Computed values

Task: estimate the r2SCAN+U shifted to the HSE06 gap result for rhombohedral CsFe(SeO3)(SeO4) (R32, rhombohedral).
Answer: lowest photon energy with direct absorption coefficient α_dir ≥ 1 μm⁻¹ 3.66 eV, theoretical absorption onset relative to the band gap 0.02 eV, lowest photon energy with direct absorption coefficient α_dir ≥ 10 μm⁻¹ 3.70 eV, optical absorption coefficient for vertical transitions at a wavelength of 589 nm 0.00 per μm and ideal solar conversion efficiency of a 0.5 micron thick PV cell without phonon-assisted absorption 0.7 %

Q: What does r2SCAN+rVV10 give for monoclinic C9H14N2O7 (P21, monoclinic)?
A: The hull distance is 199 meV atom⁻¹, the atomization energy per atom is 4.64 eV/atom and the mass density is 1.63 g/cm³.

Task: estimate the DFT-r2SCAN result for LaNiZn (C2/m).
Answer: Zn 3d orbital occupancy per atom 9.9 and mean energy of the filled zinc 3d states measured from the Fermi level -7.28 eV

Task: estimate the DFT-r2SCAN result for cubic Sr3Rh4Sn4 (I-43m, cubic).
Answer: CIELAB lightness L* 73, a* value -6, CIE 1976 b* coordinate 1 and chroma in the CIE L*a*b* colour space 6

Q: What does r2SCAN+rVV10 give for triclinic LiPtH2F8 (P-1, triclinic)?
A: The effective density of states in the valence band at room temperature is 2.2e+21 cm^-3, the energy separation to the next valence band of the same spin is 0.25 eV and the E_VBM − E_VBM(opposite spin) is 0.16 eV.

Q: What does DFT-r2SCAN give for Ag2Zn2Al3 (P21/c)?
A: The absorption cross section per particle volume (C_abs/V) for a small sphere immersed in water, 400 to 700 nm is 7.9 μm²/μm³ and the absorption cross section per particle volume (C_abs/V) for a small sphere immersed in water, 700 to 1350 nm is 2.1 μm²/μm³.

Q: What does DFT-r2SCAN give for LiRaRhF6 (P312)?
A: The Rh 4d orbital occupancy per atom is 7.1, the mean energy of the filled rhodium 4d states measured from the valence band edge is -1.78 eV, the F 2p orbital occupancy per atom is 5.7 and the mean energy of the filled fluorine 2p states measured from the valence band edge is -4.17 eV.

Q: What does DFT-r2SCAN give for monoclinic Mg2VPt3Sb3 (Cc, monoclinic)?
A: The mean atoms-in-molecules (AIM) charge on Mg is 1.64 e, the mean atoms-in-molecules (AIM) charge on V is 1.30 e, the mean atoms-in-molecules (AIM) charge on Pt is -1.64 e and the mean atoms-in-molecules (AIM) charge on Sb is 0.11 e.